Computed values

## triclinic C13H10CrO5S [P-1]
HSE06 results
calculated direct band gap: 2.70 eV
calculated E_g (with SOC): 2.69 eV